Simulation summary

Crystal & Symmetry & Theory & Volume per atom [Å³/atom] \\
\hline
Hf3NiPt2 & Cmcm & r2SCAN meta-GGA & 17.8 \\